DFT results

tetragonal ordered ZnS0.6Se0.4 (I-4m2) / PET-OMat-S (machine-learned potential) / formation energy from the elements: -0.8 eV/atom
tetragonal Be3Pb3S2Se4 (P4mm) / DFT-PBE / formation energy from the elements: -0.3 eV/atom
orthorhombic Fe4RbBaAs4 (Cmmm) / DFT-PBE / formation energy from the elements: -0.4 eV/atom
orthorhombic Ni2FeSm4Si8 (Pmm2) / DFT-PBE / formation energy from the elements: -0.7 eV/atom
IrCu2Al3 (Fmm2) / DFT-PBE (remark: doubtful: it includes the strain energy of another functional's geometry) / formation energy from the elements: -0.2 eV/atom
SnGe2Te3 (I4/mmm) / DFT-PBE / formation energy from the elements: -0.1 eV/atom
monoclinic ordered In0.5Al1.5O3 (C2/m) / DFT-PBEsol / formation energy from the elements: -2.6 eV/atom
TiTaW6 (Pmmm) / SCAN (remark: doubtful: it includes the strain energy of another functional's geometry) / formation energy from the elements: -0.1 eV/atom
trigonal Zn6As3BrCl2 (P31m) / PBE+D3(BJ) / formation energy from the elements: -0.4 eV/atom
trigonal SnC5Si2 (P3m1) / PET-OMat-S (machine-learned potential) / formation energy from the elements: 0.8 eV/atom
CoPd3Ni2Si3 (P3m1) / DFT-r2SCAN / formation energy from the elements: -0.2 eV/atom
tetragonal HgP4 (P41212) / DFT (LDA) (remark: doubtful: it includes the strain energy of another functional's geometry) / formation energy from the elements: 0.1 eV/atom